Simulation summary

At the vdW-DF-cx level, 2H-MoTe2 (P63/mmc) shows a m_e* of 0.52 m0.
At the PBE+D3(BJ) level, a two-dimensional (2D) nanosheet of kawazulite (Bi2Te2Se) (layer count 3) shows a m_e* of 0.08 m0.
According to AM05, LaSc2GaO6 (R3) (remark: doubtful) has a m_e* of 3.94 m0.
At the DFT (PBEsol) level, ScGaO3 (C2/m) shows a m_e* of 0.42 m0.
At the vdW-DF-cx level, a two-dimensional (2D) nanosheet of gamma-gallium(II) selenide (R3m) (layer count 2) shows a m_e* of 0.14 m0.
At the rev-vdW-DF2 level, a two-dimensional (2D) nanosheet of WMoS2Te2 (Cm) (layer count 3) shows a m_e* of 0.51 m0.
According to DFT-LDA, Lu2AlGaO6 (R3) has a m_e* of 0.37 m0.
At the DFT (PBE) level, ellisite (Tl3AsS3) shows a m_e* of 0.48 m0.